Computed values

According to transition-state theory on r2SCAN+rVV10, one Ar atom in low-density a-SiO₂ (at one cell's bottleneck, in a ring of 8 Si and 8 O atoms, centred 2.74 Å from the nearest atom of the undisturbed glass, closest contact Ar to O 2.90 Å) (remark: not checked against measurements; the glass is a bond-switching model; uncertain by an order of magnitude or more; a real film may be far more permeable) has a log10(P in mol/m/s/Pa) for the given cell, dilute-gas regime, 25 °C of -14.2, a log10(P in mol/m/s/Pa) for the given cell, dilute-gas regime, 200 °C of -14.0, a log10(P in mol/m/s/Pa) for the given cell, dilute-gas regime, 400 °C of -13.9 and a log10(P in mol/m/s/Pa) for the given cell, dilute-gas regime, 900 °C of -13.8.